clean Pt(110) surface after uptake of 6.9 Cl atoms/nm², 0.87 nm² cell by r²SCAN+rVV10 (remark: from a provisional projection; its electronic state is in doubt; r2SCAN+rVV10's magnetism here may be an artefact) → mean ICOHP per Cl–Pt bond, added Cl with 2 Pt neighbours -2.14 eV, ICOBI bond index of the Cl–Pt bonds, averaged over added Cl with Pt coordination number 2 0.33